{"formula": "m-HfO2", "case": "carbon in an interstitial position (C_i), total magnetic moment 0 μB for q = 0 and 1 μB for q = -1, metastable configuration at q = 0", "xc": "DD-r²SCAN + one-dimensional multiphonon theory with HSE06 coupling", "remark": "a lower electronic state was found; one charge is never the lowest (negative U); the host also self-traps holes; other routes probably dominate; depends on where the coupling is taken; such values missed their lab check badly, and real capture can be far faster", "direct nonradiative multiphonon hole capture cross section at T = 300 K, initial charge state -1 [cm²]": 1.1e-24}